Relaxed structures from a DFT study of BeO (P63mc); wurtzite structure, in shear on (0001) along [1-100]

They can include metastable forms, forms that only their symmetry keeps from distorting, and reference structures, such as a clean host or a free molecule. Many lattices were held, and may come from another functional.

The crystal (BeO), relaxed in r2SCAN with its shear strain held at 1.4% and its other strains free:
{"group": "Cm", "cell": {"a": 4.666, "b": 2.694, "c": 4.377, "beta": 90.8}, "sites": [["Be", "2a", 0.1664, 0.5, 0.5004], ["Be", "2a", 0.3331, 0, 0.0004], ["O", "2a", 0.167, 0.5, 0.1226], ["O", "2a", 0.3336, 0, 0.6226]]}

The crystal (BeO), relaxed in r2SCAN with its shear strain held at 3.5% and its other strains free:
{"group": "Cm", "cell": {"a": 4.663, "b": 2.695, "c": 4.381, "beta": 92.0}, "sites": [["Be", "2a", 0.166, 0.5, 0.5003], ["Be", "2a", 0.3327, 0, 0.0003], ["O", "2a", 0.1676, 0.5, 0.1227], ["O", "2a", 0.3336, 0, 0.6227]]}

The crystal (BeO), relaxed in r2SCAN with its shear strain held at 7% and its other strains free:
{"group": "Cm", "cell": {"a": 4.653, "b": 2.697, "c": 4.396, "beta": 94.0}, "sites": [["Be", "2a", 0.1653, 0.5, 0.5], ["Be", "2a", 0.3322, 0, 0], ["O", "2a", 0.1693, 0.5, 0.123], ["O", "2a", 0.3332, 0, 0.623]]}

The crystal (BeO), relaxed in r2SCAN with its shear strain held at 10.5% and its other strains free:
{"group": "Cm", "cell": {"a": 4.637, "b": 2.7, "c": 4.42, "beta": 95.97}, "sites": [["Be", "2a", 0.1643, 0.5, 0.4996], ["Be", "2a", 0.3318, 0, 0.9995], ["O", "2a", 0.1718, 0.5, 0.1236], ["O", "2a", 0.332, 0, 0.6233]]}

The crystal (BeO), relaxed in r2SCAN with its shear strain held at 14% and its other strains free:
{"group": "Cm", "cell": {"a": 4.617, "b": 2.704, "c": 4.452, "beta": 97.91}, "sites": [["Be", "2a", 0.1635, 0.5, 0.4989], ["Be", "2a", 0.3313, 0, 0.9988], ["O", "2a", 0.175, 0.5, 0.1243], ["O", "2a", 0.3303, 0, 0.6239]]}

The crystal (BeO), relaxed in r2SCAN with its shear strain held at 17.5% and its other strains free:
{"group": "Cm", "cell": {"a": 4.594, "b": 2.709, "c": 4.49, "beta": 99.82}, "sites": [["Be", "2a", 0.1622, 0.5, 0.4982], ["Be", "2a", 0.3312, 0, 0.998], ["O", "2a", 0.179, 0.5, 0.1253], ["O", "2a", 0.3277, 0, 0.6245]]}

The crystal (BeO), relaxed in r2SCAN with its shear strain held at 21% and its other strains free:
{"group": "Cm", "cell": {"a": 4.571, "b": 2.713, "c": 4.533, "beta": 101.7}, "sites": [["Be", "2a", 0.1604, 0.5, 0.4974], ["Be", "2a", 0.3315, 0, 0.9971], ["O", "2a", 0.1838, 0.5, 0.1264], ["O", "2a", 0.3243, 0, 0.6252]]}

The crystal (BeO), relaxed in r2SCAN with its shear strain held at 24.5% and its other strains free:
{"group": "Cm", "cell": {"a": 4.546, "b": 2.717, "c": 4.581, "beta": 103.53}, "sites": [["Be", "2a", 0.1581, 0.5, 0.4965], ["Be", "2a", 0.3322, 0, 0.996], ["O", "2a", 0.1896, 0.5, 0.1276], ["O", "2a", 0.3201, 0, 0.6259]]}

The crystal (BeO), relaxed in r2SCAN with its shear strain held at 31.5% and its other strains free:
{"group": "Cm", "cell": {"a": 4.502, "b": 2.71, "c": 4.694, "beta": 107.07}, "sites": [["Be", "2a", 0.1398, 0.5, 0.4983], ["Be", "2a", 0.3416, 0, 0.9939], ["O", "2a", 0.2097, 0.5, 0.1279], ["O", "2a", 0.3088, 0, 0.6259]]}

The crystal (BeO), relaxed in r2SCAN with its shear strain held at 28% and its other strains free:
{"group": "Cm", "cell": {"a": 4.527, "b": 2.717, "c": 4.631, "beta": 105.34}, "sites": [["Be", "2a", 0.1535, 0.5, 0.4959], ["Be", "2a", 0.3344, 0, 0.9948], ["O", "2a", 0.197, 0.5, 0.1287], ["O", "2a", 0.3151, 0, 0.6265]]}

The crystal (BeO), relaxed in PBEsol with its shear strain held at 1.4% and its other strains free:
{"group": "Cm", "cell": {"a": 4.669, "b": 2.697, "c": 4.379, "beta": 90.8}, "sites": [["Be", "2a", 0.1664, 0.5, 0.5004], ["Be", "2a", 0.333, 0, 0.0004], ["O", "2a", 0.167, 0.5, 0.1226], ["O", "2a", 0.3336, 0, 0.6226]]}

The crystal (BeO), relaxed in PBEsol with its shear strain held at 3.5% and its other strains free:
{"group": "Cm", "cell": {"a": 4.666, "b": 2.697, "c": 4.384, "beta": 92.0}, "sites": [["Be", "2a", 0.1658, 0.5, 0.5002], ["Be", "2a", 0.3326, 0, 0.0002], ["O", "2a", 0.1678, 0.5, 0.1228], ["O", "2a", 0.3338, 0, 0.6228]]}

The crystal (BeO), relaxed in PBEsol with its shear strain held at 7% and its other strains free:
{"group": "Cm", "cell": {"a": 4.656, "b": 2.699, "c": 4.398, "beta": 94.0}, "sites": [["Be", "2a", 0.1649, 0.5, 0.4999], ["Be", "2a", 0.3319, 0, 0.9999], ["O", "2a", 0.1697, 0.5, 0.1231], ["O", "2a", 0.3336, 0, 0.6231]]}

The crystal (BeO), relaxed in PBEsol with its shear strain held at 10.5% and its other strains free:
{"group": "Cm", "cell": {"a": 4.638, "b": 2.703, "c": 4.422, "beta": 95.97}, "sites": [["Be", "2a", 0.1638, 0.5, 0.4994], ["Be", "2a", 0.3312, 0, 0.9992], ["O", "2a", 0.1723, 0.5, 0.1239], ["O", "2a", 0.3326, 0, 0.6235]]}

The crystal (BeO), relaxed in PBEsol with its shear strain held at 14% and its other strains free:
{"group": "Cm", "cell": {"a": 4.616, "b": 2.707, "c": 4.453, "beta": 97.91}, "sites": [["Be", "2a", 0.1624, 0.5, 0.4986], ["Be", "2a", 0.3308, 0, 0.9986], ["O", "2a", 0.1757, 0.5, 0.1246], ["O", "2a", 0.3311, 0, 0.6242]]}

The crystal (BeO), relaxed in PBEsol with its shear strain held at 17.5% and its other strains free:
{"group": "Cm", "cell": {"a": 4.592, "b": 2.712, "c": 4.489, "beta": 99.83}, "sites": [["Be", "2a", 0.1605, 0.5, 0.4978], ["Be", "2a", 0.3308, 0, 0.9977], ["O", "2a", 0.1801, 0.5, 0.1258], ["O", "2a", 0.3286, 0, 0.6248]]}

The crystal (BeO), relaxed in PBEsol with its shear strain held at 21% and its other strains free:
{"group": "Cm", "cell": {"a": 4.566, "b": 2.716, "c": 4.531, "beta": 101.71}, "sites": [["Be", "2a", 0.1582, 0.5, 0.4968], ["Be", "2a", 0.331, 0, 0.9966], ["O", "2a", 0.1853, 0.5, 0.1271], ["O", "2a", 0.3254, 0, 0.6255]]}

The crystal (BeO), relaxed in PBEsol with its shear strain held at 24.5% and its other strains free:
{"group": "Cm", "cell": {"a": 4.539, "b": 2.721, "c": 4.577, "beta": 103.56}, "sites": [["Be", "2a", 0.1551, 0.5, 0.4957], ["Be", "2a", 0.3319, 0, 0.9954], ["O", "2a", 0.1917, 0.5, 0.1286], ["O", "2a", 0.3214, 0, 0.6263]]}

The crystal (BeO), relaxed in PBEsol with its shear strain held at 31.5% and its other strains free:
{"group": "Cm", "cell": {"a": 4.497, "b": 2.712, "c": 4.685, "beta": 107.12}, "sites": [["Be", "2a", 0.1355, 0.5, 0.4962], ["Be", "2a", 0.342, 0, 0.9929], ["O", "2a", 0.2131, 0.5, 0.1301], ["O", "2a", 0.3094, 0, 0.6268]]}

The crystal (BeO), relaxed in PBEsol with its shear strain held at 30.63% and its other strains free:
{"group": "Cm", "cell": {"a": 4.503, "b": 2.716, "c": 4.666, "beta": 106.71}, "sites": [["Be", "2a", 0.1419, 0.5, 0.4949], ["Be", "2a", 0.3382, 0, 0.9931], ["O", "2a", 0.208, 0.5, 0.1307], ["O", "2a", 0.3119, 0, 0.6272]]}

The crystal (BeO), relaxed in PBEsol with its shear strain held at 29.75% and its other strains free:
{"group": "Cm", "cell": {"a": 4.506, "b": 2.718, "c": 4.653, "beta": 106.26}, "sites": [["Be", "2a", 0.1445, 0.5, 0.495], ["Be", "2a", 0.3368, 0, 0.9935], ["O", "2a", 0.205, 0.5, 0.1305], ["O", "2a", 0.3136, 0, 0.6271]]}

The crystal (BeO), relaxed in PBEsol with its shear strain held at 28% and its other strains free:
{"group": "Cm", "cell": {"a": 4.517, "b": 2.72, "c": 4.626, "beta": 105.37}, "sites": [["Be", "2a", 0.1491, 0.5, 0.495], ["Be", "2a", 0.3345, 0, 0.9941], ["O", "2a", 0.1999, 0.5, 0.13], ["O", "2a", 0.3165, 0, 0.6269]]}

The crystal (BeO), relaxed in RPBE with its shear strain held at 1.4% and its other strains free:
{"group": "Cm", "cell": {"a": 4.737, "b": 2.736, "c": 4.442, "beta": 90.8}, "sites": [["Be", "2a", 0.1665, 0.5, 0.5005], ["Be", "2a", 0.3331, 0, 0.0005], ["O", "2a", 0.1669, 0.5, 0.1225], ["O", "2a", 0.3335, 0, 0.6225]]}

The crystal (BeO), relaxed in RPBE with its shear strain held at 3.5% and its other strains free:
{"group": "Cm", "cell": {"a": 4.734, "b": 2.736, "c": 4.446, "beta": 92.0}, "sites": [["Be", "2a", 0.1661, 0.5, 0.5004], ["Be", "2a", 0.3327, 0, 0.0004], ["O", "2a", 0.1676, 0.5, 0.1226], ["O", "2a", 0.3336, 0, 0.6226]]}

The crystal (BeO), relaxed in RPBE with its shear strain held at 7% and its other strains free:
{"group": "Cm", "cell": {"a": 4.724, "b": 2.738, "c": 4.462, "beta": 94.0}, "sites": [["Be", "2a", 0.1654, 0.5, 0.5], ["Be", "2a", 0.3322, 0, 0.0001], ["O", "2a", 0.1692, 0.5, 0.123], ["O", "2a", 0.3332, 0, 0.6229]]}

The crystal (BeO), relaxed in RPBE with its shear strain held at 10.5% and its other strains free:
{"group": "Cm", "cell": {"a": 4.708, "b": 2.741, "c": 4.486, "beta": 95.97}, "sites": [["Be", "2a", 0.1646, 0.5, 0.4996], ["Be", "2a", 0.3318, 0, 0.9995], ["O", "2a", 0.1716, 0.5, 0.1235], ["O", "2a", 0.332, 0, 0.6233]]}

The crystal (BeO), relaxed in RPBE with its shear strain held at 14% and its other strains free:
{"group": "Cm", "cell": {"a": 4.689, "b": 2.745, "c": 4.519, "beta": 97.91}, "sites": [["Be", "2a", 0.1637, 0.5, 0.499], ["Be", "2a", 0.3313, 0, 0.9989], ["O", "2a", 0.1747, 0.5, 0.1243], ["O", "2a", 0.3303, 0, 0.6239]]}

The crystal (BeO), relaxed in RPBE with its shear strain held at 17.5% and its other strains free:
{"group": "Cm", "cell": {"a": 4.665, "b": 2.75, "c": 4.557, "beta": 99.82}, "sites": [["Be", "2a", 0.1626, 0.5, 0.4982], ["Be", "2a", 0.3312, 0, 0.9981], ["O", "2a", 0.1786, 0.5, 0.1252], ["O", "2a", 0.3277, 0, 0.6245]]}

The crystal (BeO), relaxed in RPBE with its shear strain held at 21% and its other strains free:
{"group": "Cm", "cell": {"a": 4.644, "b": 2.754, "c": 4.599, "beta": 101.7}, "sites": [["Be", "2a", 0.1608, 0.5, 0.4974], ["Be", "2a", 0.3315, 0, 0.9973], ["O", "2a", 0.1834, 0.5, 0.1261], ["O", "2a", 0.3243, 0, 0.6252]]}

The crystal (BeO), relaxed in RPBE with its shear strain held at 24.5% and its other strains free:
{"group": "Cm", "cell": {"a": 4.621, "b": 2.757, "c": 4.649, "beta": 103.54}, "sites": [["Be", "2a", 0.1586, 0.5, 0.4965], ["Be", "2a", 0.3323, 0, 0.9962], ["O", "2a", 0.1891, 0.5, 0.1274], ["O", "2a", 0.3201, 0, 0.626]]}

The crystal (BeO), relaxed in RPBE with its shear strain held at 28% and its other strains free:
{"group": "Cm", "cell": {"a": 4.601, "b": 2.759, "c": 4.701, "beta": 105.34}, "sites": [["Be", "2a", 0.1556, 0.5, 0.4956], ["Be", "2a", 0.3337, 0, 0.995], ["O", "2a", 0.1958, 0.5, 0.1286], ["O", "2a", 0.3149, 0, 0.6269]]}

The crystal (BeO), relaxed in RPBE with its shear strain held at 30.63% and its other strains free:
{"group": "Cm", "cell": {"a": 4.581, "b": 2.753, "c": 4.754, "beta": 106.63}, "sites": [["Be", "2a", 0.1445, 0.5, 0.4985], ["Be", "2a", 0.3395, 0, 0.9946], ["O", "2a", 0.2055, 0.5, 0.1271], ["O", "2a", 0.3105, 0, 0.6258]]}

The crystal (BeO), relaxed in RPBE with its shear strain held at 29.13% and its other strains free:
{"group": "Cm", "cell": {"a": 4.599, "b": 2.757, "c": 4.718, "beta": 105.92}, "sites": [["Be", "2a", 0.1539, 0.5, 0.4954], ["Be", "2a", 0.3348, 0, 0.9946], ["O", "2a", 0.1985, 0.5, 0.1289], ["O", "2a", 0.3129, 0, 0.6271]]}

The crystal (BeO), relaxed in RPBE with its shear strain held at 29.75% and its other strains free:
{"group": "Cm", "cell": {"a": 4.591, "b": 2.756, "c": 4.731, "beta": 106.22}, "sites": [["Be", "2a", 0.1511, 0.5, 0.4962], ["Be", "2a", 0.3361, 0, 0.9946], ["O", "2a", 0.2007, 0.5, 0.1285], ["O", "2a", 0.312, 0, 0.6268]]}
